DFT results

Compound, Symmetry, Case, Theory, Result, experiment
rhombohedral GaCr₃S₆, "R3, no. 146", -, "r2SCAN, averaged at 300 K", average hole effective mass 1.24 m_0, -
tetragonal RbNaAl₂Te₄, "I422, no. 97", -, "r2SCAN, of the electrons alone, at long wavelengths", optical birefringence 0.274; n 2.431, -
orthorhombic calcium titanium oxide, -, "gap: G0W0, wavelength: 589, thickness: 500", G₀W₀@r2SCAN, theoretical target G0W0 bandgap for the scissors-shifted spectrum 4.24 eV, band gap 3.6 eV (orthorhombic)
trigonal Zr₇NbGa₄, "P3̄m1, no. 164", -, GGA-PBEsol, net magnetization 0.0 μB/atom, -
trigonal zirconium phosphite (Zr(HPO₃)₂), "P3̄m1, no. 164", -, "r2SCAN, of the electrons alone, at long wavelengths", n 1.703; optical birefringence 0.126, -
full-Heusler MgPd₂Sb, -, -, r²SCAN, "width of the spectral range with hyperbolic behavior 0.00 eV; CIELAB chroma C*_ab 7; CIELAB L* 74; a* (+ red, − green) -7; yellowness (b*) -2; lowest principal plasma energy 5.83 eV", -
cubic LiMg₃Au₄Ge₄, "P4̄3m, no. 215", -, r²SCAN, average volume per atom 19 Å³/atom, -
tetragonal LuScSb, "P4/nmm, no. 129", -, r2SCAN+rVV10, largest principal value of the plasma frequency tensor 3.63 eV; intermediate-to-minimum plasma frequency ratio 2.0, -
tetragonal Ca₂ZnMoN₄, "I4̄, no. 82", -, r²SCAN, theoretical Kane energy E_P of the lowest direct interband transition 1.58 eV, -
hexagonal CsNaAc₂O₄, "P6₃/mmc, no. 194", -, G₀W₀@r2SCAN, "lowest direct QP gap from one-shot GW starting from r2SCAN 5.16 eV; ΔE_g (direct minus fundamental, G0W0 from r²SCAN) 0.06 eV", -
alpha-TeI, P-1, -, r2SCAN+rVV10, E_form -0.1 eV/atom, "formation enthalpy -7.95 kJ/mol, or -0.0412 eV/atom (α, 298.15 K, vapour pressure)"
hexagonal K₂Na₂BaSb₂, "P6̄m2, no. 187", -, r2SCAN+rVV10, density ρ 3.40 g/cc; ΔE vs. competing phases 26 meV/atom; cohesive energy (E_coh) 2.47 eV/atom, -
trigonal YSbBr₆, "P3̄1m, no. 162", -, HSE06+D3, theoretical bandgap 3.3 eV, -
Nb3CP2, P63/mmc, -, r2SCAN+rVV10, density ρ 6.80 g/cc; ΔE vs. competing phases -25 meV/atom; cohesive energy (E_coh) 6.86 eV/atom; density of states at the Fermi energy 0.27 per eV per atom, -
Zn2TiO4, P4122, temperature: 300, Boltzmann equation in r2SCAN, "κ_l,avg (300 K, phonon BTE, r2SCAN) 4.99 W/(m·K); lattice thermal conductivity along the least conductive direction at 300 K (r2SCAN) 4.90 W/(m·K); max-to-min anisotropy ratio of the phonon thermal conductivity at 300 K from r²SCAN BTE calculations 1.06; mean fractional phonon linewidth at T = 300 K from r²SCAN Boltzmann transport calculations 4.6 %; off-diagonal fraction κ_OD/κ_L at 300 K (BTE, r2SCAN) 15 %", -
orthorhombic CsGaOBr₂, "Pnma, no. 62", -, HSE, theoretical bandgap 5.0 eV, -